Simulation summary

DFT-PBEsol gives YAlN2 (P-4m2) a lowest optical phonon frequency at Γ (imaginary shown as negative) of 237.8 cm^-1, an average ε∞ of 6.447, a directionally averaged long-wavelength refractive index of 2.539 and a ne − no of 0.082.